{"formula": "K₂TlTaSe₄", "sg": "I-42m", "case": "same cell size and shape as Rb₂TlTaSe₄", "xc": "DD-r2SCANH", "calculated band-gap energy [eV]": 3.8}